Computed values

Crystal & Space group & System & Theory & Remark & Result \\
\hline
Al$_2$ScPd$_2$ & C2/m & - & PBEsol & - & heat of formation -0.8 eV per atom \\
Pt4Si3Ge5 & P-43m & - & r2SCAN & - & crystal density 9.801 g/cm3; mean NN distance 2.547 Å; lattice parameter along the a axis 5.925 Å; average distance between Si and its 4 nearest neighbours 2.547 Å; average distance between Ge and its 4 nearest neighbours 2.577 Å \\
TiSiC$_2$ & P3m1 & - & PBEsol & without LO-TO splitting & ω$_{max}$(Γ) 722 cm⁻¹ \\
TiPt$_2$In & P4/mmm & at the lattice parameters of ScPt$_2$In & PET-MAD-S 1.6 (machine-learned potential) & without LO-TO splitting & ω$_{max}$(Γ) 249 cm⁻¹ \\
ordered In$_{0.2}$Al$_{0.8}$P$_{0.6}$As$_{0.4}$ & Imm2 & - & DD-r2SCANH & - & calculated E$_g$^dir 2.596 eV \\
V$_2$O$_5$ (vanadium pentoxide) & P$\bar{1}$ & - & r2SCAN & - & longest O–neighbour distance in the first coordination sphere 1.991 Å \\
BaLa$_2$O$_3$ & P$\bar{3}$m1 & - & PBEsol & without LO-TO splitting & ω$_{max}$(Γ) 327 cm⁻¹ \\
Ta$_2$Cu & I4/mmm & - & PET-OMat-S (machine-learned potential) & without LO-TO splitting & ω$_{max}$(Γ) 189 cm⁻¹ \\
Sc2SbAsO6 & R3m & +1.6% biaxial strain in the (10-10) plane, other dimensions held & PET-OMat-S+D3(BJ) (machine-learned potential) & without LO-TO splitting & ω$_{max}$(Γ) 721 cm⁻¹ \\
TiPd$_2$ & I4/mmm & under uniaxial strain of -3% in the [001] direction & HSE06 & without LO-TO splitting & ω$_{max}$(Γ) 224 cm⁻¹ \\
ordered Mo$_{0.125}$W$_{0.875}$ & P4/mmm & - & HSE06 & doubtful: it includes the strain energy of another functional's geometry & heat of formation 0.0 eV per atom \\
RhSn$_2$ & I4/mcm & - & optB88-vdW & - & D(E) averaged from about 0.4 eV below to about 0.4 eV above E$_F$ 0.397 states/eV per atom \\